Simulation summary

| Compound | Symmetry | Functional | C44 [GPa] | νH | Vickers hardness predicted by an empirical model [GPa] | Longitudinal sound velocity vl (polycrystalline) [km s⁻¹] | Shear sound speed (polycrystalline) [km s⁻¹] | Elastic Debye temperature θD [K] |
|---|---|---|---|---|---|---|---|---|
| In2PSb | R3m | DFT-PBEsol | 21.18 | 0.300 | 3.582 | 3.951 | 2.111 | 226.4 |